Computed values

amorphous Ga-Zn oxide (Ga:Zn = 2:1), O atom (bonded to 3 Ga; 2.85 Å from the defect) at interstitial H (charge +1; as a hydroxyl; nearest metals Zn at 2.3 Å, Ga at 2.4 Å, Zn at 2.5 Å, Ga at 2.7 Å and Ga at 3.2 Å)
functional: r²SCAN
remark: such values missed their lab check; a learned potential made the glass; includes a lasting rearrangement of the glass
oxygen-17 quadrupolar coupling C_Q: 6.21 MHz
η_Q: 0.13